compound, symmetry, method, isotropic shear modulus μ (Hill approximation) [GPa], polycrystalline Young's modulus (Hill) [GPa], νH, longitudinal sound speed in the polycrystalline material [km s⁻¹], transverse sound velocity vt of the polycrystalline aggregate [km s⁻¹], Debye temperature ΘD from the average sound velocity [K]
orthorhombic W2Ni, Cmmm, MACE-MPA-0 (machine-learned potential), 69.10, 191.6, 0.386, 4.743, 2.043, 283.4